Computed values

## Ta4GaC2 in Cmcm
Eliashberg theory (on r2SCAN's linear response, with PBEsol's spin-orbit correction) results
Sommerfeld coefficient γ (r2SCAN, SOC-corrected where applicable): 6.76 mJ/(mol K²)
anisotropic Migdal–Eliashberg critical temperature T_c (r²SCAN, SOC-corrected where applicable): 0.2 K
electron-phonon coupling strength: 0.37
T_c (isotropic Migdal–Eliashberg): 0.2 K
defect-free London length λ_L calculated with r2SCAN, including the spin-orbit correction if any: 76 nm
ξ_0 (clean limit, r2SCAN + any SOC correction): 2602 nm

## TiMoB in Cmcm
r2SCAN with the coupling to phonons results
Sommerfeld coefficient γ (r2SCAN, SOC-corrected where applicable): 4.27 mJ/(mol K²)

## ZrMoN in P4/nmm
r2SCAN with the coupling to phonons results
Sommerfeld coefficient γ (r2SCAN, SOC-corrected where applicable): 4.38 mJ/(mol K²)

## ZrNb5C4 in C2/m
r2SCAN with the coupling to phonons results
Sommerfeld coefficient γ (r2SCAN, SOC-corrected where applicable): 13.53 mJ/(mol K²)

## NbPtGe in Pnma
Eliashberg theory (on r2SCAN's linear response, with PBEsol's spin-orbit correction) results
Sommerfeld coefficient γ (r2SCAN, SOC-corrected where applicable): 7.84 mJ/(mol K²)
anisotropic Migdal–Eliashberg critical temperature T_c (r²SCAN, SOC-corrected where applicable): 6.3 K
electron-phonon coupling strength: 1.04
T_c (iso. Eliashberg, r2SCAN, incl. any SOC correction): 5.9 K
relative spread of the superconducting gap over the Fermi surface (r2SCAN, with any SOC correction): 34 %
defect-free London length λ_L calculated with r2SCAN, including the spin-orbit correction if any: 118 nm

## Zr6C2N in C2/m, spin-orbit: if heavy
r2SCAN with the coupling to phonons results
Sommerfeld coefficient γ (r2SCAN, SOC-corrected where applicable): 25.90 mJ/(mol K²)

## YMg2In3 in Cmmm
r2SCAN with the coupling to phonons results
Sommerfeld coefficient γ (r2SCAN, SOC-corrected where applicable): 6.91 mJ/(mol K²)

## CaNiGe2 in Cmcm
r2SCAN with the coupling to phonons results
Sommerfeld coefficient γ (r2SCAN, SOC-corrected where applicable): 5.68 mJ/(mol K²)

## LaAgIn5 in P4/mmm
r2SCAN with the coupling to phonons results
Sommerfeld coefficient γ (r2SCAN, SOC-corrected where applicable): 11.11 mJ/(mol K²)

## CsCl-type ZrRu
r2SCAN with the coupling to phonons results
Sommerfeld coefficient γ (r2SCAN, SOC-corrected where applicable): 1.30 mJ/(mol K²)

## Nb7B4C4 in Immm
r2SCAN with the coupling to phonons results
Sommerfeld coefficient γ (r2SCAN, SOC-corrected where applicable): 9.48 mJ/(mol K²)

## Sc4As3S in Cmmm
r2SCAN with the coupling to phonons results
Sommerfeld coefficient γ (r2SCAN, SOC-corrected where applicable): 5.26 mJ/(mol K²)

## Sc3SbTe2 in P-3m1
Eliashberg theory (on r2SCAN's linear response, with PBEsol's spin-orbit correction) results
Sommerfeld coefficient γ (r2SCAN, SOC-corrected where applicable): 13.46 mJ/(mol K²)
anisotropic Migdal–Eliashberg critical temperature T_c (r²SCAN, SOC-corrected where applicable): 1.2 K
electron-phonon coupling strength: 0.51
T_c (isotropic Migdal–Eliashberg): 1.0 K
relative spread of the superconducting gap over the Fermi surface (r2SCAN, with any SOC correction): 65 %
defect-free London length λ_L calculated with r2SCAN, including the spin-orbit correction if any: 56 nm

## Ac2Hg2Sn3 in C2/m
Eliashberg theory (on r2SCAN's linear response, with PBEsol's spin-orbit correction) results
Sommerfeld coefficient γ (r2SCAN, SOC-corrected where applicable): 6.95 mJ/(mol K²)
anisotropic Migdal–Eliashberg critical temperature T_c (r²SCAN, SOC-corrected where applicable): 0.3 K
electron-phonon coupling strength: 0.46
T_c (isotropic Migdal–Eliashberg): 0.3 K
defect-free London length λ_L calculated with r2SCAN, including the spin-orbit correction if any: 76 nm
ξ_0 (clean limit, r2SCAN + any SOC correction): 2035 nm

## NbIrGe in Pnma
Eliashberg theory (on r2SCAN's linear response, with PBEsol's spin-orbit correction) results
Sommerfeld coefficient γ (r2SCAN, SOC-corrected where applicable): 1.59 mJ/(mol K²)
anisotropic Migdal–Eliashberg critical temperature T_c (r²SCAN, SOC-corrected where applicable): 0.0 K
electron-phonon coupling strength: 0.173
T_c (iso. Eliashberg, r2SCAN, incl. any SOC correction): 0.0 K
product λ⟨ω²⟩ of EPC constant and mean square phonon frequency in r2SCAN, with any SOC correction: 57 meV²
logarithmically averaged phonon energy ħω_log: 15.5 meV

## LaRhGa4 in Pmma, spin-orbit: if heavy
r2SCAN with the coupling to phonons results
Sommerfeld coefficient γ (r2SCAN, SOC-corrected where applicable): 5.46 mJ/(mol K²)